Simulation summary

1. KSiSe3 (P-1): r²SCAN+rVV10 shifted to the HSE06 gap calculated onset above band gap 0.16 eV, onset of direct absorption at 10 per μm 2.58 eV, direct absorption at 589 nm 0.00 per μm, efficiency of an ideal solar cell 0.5 μm thick by direct absorption 11.5 %
2. orthorhombic Ru2AlGe (Pmma): r²SCAN field gradient Vzz (Al) 0.49 ×10²¹ V/m², field gradient's asymmetry (Al) 0.33, quadrupole coupling size (Al) 1.75 MHz, highest NQR line (Al) 0.513 MHz, field gradient Vzz (Ge) -1.72 ×10²¹ V/m², field gradient's asymmetry (Ge) 0.15
3. monoclinic Ba2CrUS6 (C2/m): r²SCAN energy above hull 0.0 meV/atom, cohesive energy 4.94 eV/atom, density 5.18 g/cm³, formation energy with spin-orbit coupling -1.875 eV/atom
4. tetragonal SrIr2As2 (I4/mmm): r²SCAN bulk modulus 132 GPa